* Zr6RhN in P-1: r2SCAN electrons per atom (filled shells, Zr 4d) 2.9, band centre from the Fermi level (filled shells, Zr 4d) -1.83 eV, electrons per atom (filled shells, Rh 4d) 8.3, band centre from the Fermi level (filled shells, Rh 4d) -3.17 eV, electrons per atom (filled shells, N 2p) 4.1, band centre from the Fermi level (filled shells, N 2p) -4.99 eV
* Ga2In6Mg in Immm, No. 71: r2SCAN electrons per atom (filled shells, In 5s) 1.2, band centre from the Fermi level (filled shells, In 5s) -4.98 eV, electrons per atom (filled shells, In 5p) 1.9, band centre from the Fermi level (filled shells, In 5p) -3.33 eV, electrons per atom (filled shells, Ga 4s) 1.3, band centre from the Fermi level (filled shells, Ga 4s) -5.47 eV
* TcBa2O4 in I4/mmm, No. 139: r2SCAN electrons per atom (filled shells, Ba 5p) 5.9, band centre from the valence band top (filled shells, Ba 5p) -11.99 eV, electrons per atom (filled shells, Tc 4d) 4.8, band centre from the valence band top (filled shells, Tc 4d) -3.42 eV, electrons per atom (filled shells, O 2p) 5.1, band centre from the valence band top (filled shells, O 2p) -3.30 eV
* PtPd6Ge in Cmmm, No. 65: r2SCAN field gradient Vzz (Ge) 8.01 ×10²¹ V/m², field gradient's asymmetry (Ge) 0.56, quadrupole coupling size (Ge) 38.0 MHz, highest NQR line (Ge) 6.17 MHz
* Mg3Rb4H10 in Cmce, No. 64: r2SCAN bulk modulus 22 GPa
* Ti6CrGa2 in P-62m: r2SCAN energy of formation -0.24 eV per atom
* InTiRh2 in I4/mmm, No. 139: r2SCAN permittivity at 633 nm (ε1) 10, permittivity at 633 nm (ε2) 25
* Ga4Ba5Se10 in Fmm2, No. 42: r2SCAN+rVV10 electron mass (along a) 0.58 m_e, electron mass (along b) 0.72 m_e, electron mass (along c) 0.96 m_e